DFT (PBEsol) run on cubic ruthenium aluminide (Pm-3m), [1-11]-oriented step edge on the (110) face, unreconstructed, one layer high, from the vicinal (5 4 -1) surface with terraces 10.9 Å wide, for the Al atom with 12 neighbours within 3.09 Å finished: outward displacement from the bulk position normal to the vicinal surface = 0.03 Å, mean bond-length relaxation (d − d_bulk)/d_bulk = 0.0 %
DFT (PBEsol) run on nickel disilicide, open step edge parallel to [11-2] between (111) terraces, fluorite structure, unreconstructed, terrace ending in a whole Si-Ni-Si layer, one layer high, from the vicinal (132) surface with terraces 7.6 Å wide, lowest-energy edge termination in PBEsol at midway chemical potentials, whose least coordinated atom is Si with 5 neighbours, stoichiometric, for the Ni atom with 7 neighbours within 2.80 Å finished: outward displacement from the bulk position normal to the vicinal surface = -0.02 Å, mean bond-length relaxation (d − d_bulk)/d_bulk = 0.1 %, occupied d-band center relative to the Fermi level = -3.07 eV
DFT (PBEsol) run on cobalt disilicide, close-packed step with a triangular microfacet (type B) between (111) terraces, fluorite structure, unreconstructed, terrace ending in a whole Si-Co-Si layer, one layer high, from the vicinal (331) surface with terraces 7.6 Å wide, second lowest-energy edge termination in PBEsol at midway chemical potentials, whose least coordinated atom is Si with 4 neighbours, with 1 more Si atom per period than the crystal and its terraces would have, for the Si atom with 4 neighbours within 2.76 Å finished: outward displacement from the bulk position normal to the vicinal surface = 0.03 Å, mean bond-length relaxation (d − d_bulk)/d_bulk = -2.3 %
DFT (PBEsol) run on cubic molybdenum (Im-3m), [010]-oriented step edge on the (100) face, unreconstructed, one layer high, from the vicinal (501) surface with terraces 7.8 Å wide, for the Mo atom with 8 neighbours within 3.25 Å finished: outward displacement from the bulk position normal to the vicinal surface = -0.21 Å, mean bond-length relaxation (d − d_bulk)/d_bulk = -3.2 %, occupied d-band center relative to the Fermi level = -2.09 eV
DFT (PBEsol) run on tungsten disilicide, [1-10]-oriented step edge on the (110) face, C11b structure, unreconstructed, one layer high, from the vicinal (2 2 -1) surface with terraces 15.6 Å wide, third lowest-energy edge termination in PBEsol at midway chemical potentials, whose least coordinated atom is W with 5 neighbours, with 1 fewer Si atom per period than the crystal and its terraces would have, for the W atom with 9 neighbours within 3.13 Å finished: outward displacement from the bulk position normal to the vicinal surface = -0.02 Å, mean bond-length relaxation (d − d_bulk)/d_bulk = 0.0 %, occupied d-band center relative to the Fermi level = -2.68 eV
DFT (PBEsol) run on Cu (Fm-3m), step along [010] on the (100) surface, unreconstructed, one layer high, from the vicinal (701) surface with terraces 12.5 Å wide, for the Cu atom with 11 neighbours within 3.03 Å finished: outward displacement from the bulk position normal to the vicinal surface = 0.04 Å, mean bond-length relaxation (d − d_bulk)/d_bulk = -0.4 %, occupied d-band center relative to the Fermi level = -2.82 eV
DFT (PBEsol) run on cubic iridium (Fm-3m), open step edge parallel to [11-2] between (111) terraces, unreconstructed, one layer high, from the vicinal (354) surface with terraces 10.8 Å wide, for the Ir atom with 11 neighbours within 3.25 Å finished: outward displacement from the bulk position normal to the vicinal surface = 0.05 Å, mean bond-length relaxation (d − d_bulk)/d_bulk = -0.1 %, occupied d-band center relative to the Fermi level = -3.61 eV
r2SCAN meta-GGA run on Ru (P63/mmc), (10-11) surface, 16.4 Å slab, relaxed in the 1×1 cell, cut between atomic planes 1.71 Å apart, for the Ru atom 1.93 Å below the outermost atom finished: outward displacement from the ideal bulk position = 0.01 Å, in-plane displacement from the bulk position = 0.01 Å, Bader effective charge Q = 0.04 e, nearest-neighbor Ru-Ru distance = 2.614 Å